Simulation summary

Within r2SCAN, an O atom (bonded to 1 In, 1 Ga and 2 Zn; 2.42 Å from the defect) at an O vacancy holding one H (charge -1; as H on metal; the missing O was bonded to 2 In and 1 Zn; nearest metals In at 2.0 Å, In at 2.1 Å, Zn at 2.4 Å, Ga at 2.8 Å and Ga at 2.9 Å) in glassy InGaZnO4 (remark: such values missed their lab check; a learned potential made the glass; metals trap two of the electrons, and in HSE06 such forms are almost never as stable as charge +1) is found to have a quadrupole coupling C_Q of ¹⁷O of 2.76 MHz and a field-gradient asymmetry η of 0.66.